RPBE + dilute-defect thermodynamics gives CuAl (C2/m) (0.2 at.% excess Cu, cell with β = 125°) (remark: the same calculation in r2SCAN missed its lab check on diffusion in compounds; a lower path may exist) an Arrhenius activation energy of Db for the Al antisite-vacancy pair at 300 °C, including defect formation and migration of 2.38 eV and an Arrhenius activation energy of Db for the Cu antisite-vacancy pair at 300 °C, including defect formation and migration of 1.63 eV.
PBEsol + dilute-defect thermodynamics predicts that Al3Zr (I4/mmm) (0.2 at.% excess Al, D023 structure) (remark: the same calculation in r2SCAN missed its lab check on diffusion in compounds; a lower path may exist) has an apparent c-axis diffusion activation energy at 300 °C, Al antisite–vacancy complex mechanism, formation plus migration of 4.91 eV, a Q2V,eff (∥ c, 300 °C), E_f,2V + Em,2V of 4.94 eV, a c-axis effective activation energy for diffusion mediated by Al interstitials at 300 °C, E_f + Em of 3.25 eV and a c-axis effective activation energy for diffusion mediated by Zr interstitials at 300 °C, E_f + Em of 9.29 eV.